Simulation summary

F-43m ZnTe(110) on F-43m ScPdSb(110) / r2SCAN+rVV10 / work of separation: 1.53 J m⁻² / shortest interatomic distance across the interface: 2.60 Å / interface dipole potential: -0.0225 eV
rhombohedral Y₃N₂ [R3̄m] / r2SCAN+rVV10 / E_f: -1.60 eV/atom
palmierite-type Ba₃V₂O₈ (0001) with a trigonal MgBr₂ (0001) overlayer, fit 2 / r2SCAN+rVV10 / work of separation: 0.210 J m⁻² / shortest interatomic distance across the interface: 3.38 Å / interface dipole potential: 0.102 eV
cubic ZnSe (100) with a defect chalcopyrite ZnIn₂Se₄ (100) overlayer, fit 2 / r2SCAN+rVV10 / work of separation: 1.59 J m⁻² / shortest interatomic distance across the interface: 2.38 Å / interface dipole potential: -0.598 eV
Mo/In₂AsP (001) stack / r2SCAN with HSE06 band edges (remark: this method failed a lab check: a barrier's change between two contacts on one III–V crystal; this method failed a lab check: a barrier's change between two nitrides or other such compounds on Si or Ge) / φ_Bn: -0.0500 eV / φ_Bp: 0.801 eV
P-6m2 TaN(10-10) on P21/c ZrO2(110) / r2SCAN+rVV10 (remark: this method failed a lab check: work of separation) / work of separation: 1.21 J m⁻²
Ba(BF4)2 [P-4n2] / r2SCAN / E_f: -3.44 eV/atom
rhombohedral B (112̄0) with a bcc Cs (110) overlayer, fit 3 / r2SCAN+rVV10 / shortest interatomic distance across the interface: 2.90 Å / interface dipole potential: -1.93 eV
CaBe2N2 [I4/mcm] / PBEsol / ρ: 2.77 g/cm³ / formation energy ΔE_cp relative to the most competing phases: -75 meV atom⁻¹
a-Mg₂Y₂O₅ gate dielectric on 4H-SiC / dielectric-dependent PBE0 (remark: a learned potential made the glass) / calculated E_g,ins: 5.67 eV
YGa3 [Pm-3m] / LDA / E_f: -0.58 eV/atom
Fm-3m PbS(100) on Fm-3m PbTe(100) / r2SCAN+rVV10 with HSE06 band edges / valence band offset (film relative to the substrate): 0.245 eV / conduction band offset (film relative to the substrate): 0.303 eV [experiment: the interface of PbS with PbTe: valence band offset 0.32 eV (PbS's edge is the higher, film, superlattice, derived from fitted carrier densities, magnetic-field-dependent Hall effect)]
I4/mmm WSi2(001) on F-43m BAs(100) / r2SCAN+rVV10 / shortest interatomic distance across the interface: 2.15 Å
Fd-3m NdMg2(110) on F-43m BAs(110) / r2SCAN+rVV10 / shortest interatomic distance across the interface: 2.44 Å / interface dipole potential: -1.58 eV
P6/mmm TaB2(0001) on P-3m1 Ta2C(0001) / r2SCAN+rVV10 / work of separation: 6.75 J m⁻² / shortest interatomic distance across the interface: 3.01 Å / contact potential: -0.147 eV
hexagonal CrBe₂ [P6₃/mmc] / PBEsol / E_f: -0.21 eV/atom
Fm-3m NaBr(100) on P3121 Se(10-10) / r2SCAN+rVV10 / work of separation: 0.229 J m⁻² / shortest interatomic distance across the interface: 3.19 Å / interface dipole potential: -0.0291 eV
Y (0001)–monolayer MoSSe (S side down) interface / r2SCAN+rVV10 with HSE06 band edges (remark: the sheet didn't stay whole; this method failed a lab check: a barrier's change between two contacts, against spectra) / φ_Bn: 0.522 eV / φ_Bp: 1.42 eV
film of cubic CsCl (110) on orthorhombic Sr₂PdO₃ (001) / r2SCAN+rVV10 with HSE06 band edges / valence band offset (film relative to the substrate): -2.57 eV / conduction band offset (film relative to the substrate): 1.99 eV
Fm-3m NaCl(110) on Cm ScAl3N4(010) [wurtzite (11-20)] / r2SCAN+rVV10 with HSE06 band edges / valence band offset (film relative to the substrate): -2.45 eV / conduction band offset (film relative to the substrate): -0.808 eV
tetragonal YRu₄Si₂ [P4₂/mnm], partner: sapphire(0001) / r2SCAN / W_ad on α-Al2O3(0001) (r2SCAN): 1.73 J m⁻²
film of cubic SrCl₂ (110) on ferroelectric orthorhombic ZrO₂ (110) / r2SCAN+rVV10 with HSE06 band edges / valence band offset (film relative to the substrate): -0.566 eV / conduction band offset (film relative to the substrate): 0.580 eV
Pm-3m NiAl(110) on Fm-3m MgO(100) / r2SCAN+rVV10 / shortest interatomic distance across the interface: 1.95 Å / interface dipole potential: 1.93 eV
cubic GaSb (110) with a MAX-phase Ti₂AlN (101̄0) overlayer / r2SCAN+rVV10 (remark: this method failed a lab check: work of separation) / work of separation: 1.11 J m⁻²